compound  space group  theory  result
ZrAs2  P4/nmm, No. 129  r2SCAN  resistivity at 300 K of a square wire 8 nm wide in r2SCAN 34.7 μΩ cm
Na4MgCr3O12  Ia-3, No. 206  r2SCAN  energy of formation -2.13 eV/atom
HfTaNb4  P4/mmm  isotropic Eliashberg theory in PBEsol  superconducting temperature by isotropic Eliashberg theory 17.9 K
Cs3Cd2Cl7  I4/mmm  r2SCAN+rVV10  change of the mean refractive index with pressure 16.06 10⁻³ per GPa; largest acousto-optic figure of merit for longitudinal sound 12.1 10⁻¹⁵ s³/kg; largest Brillouin figure n⁷p²/ρv 190.3 10⁻⁹ m² s/kg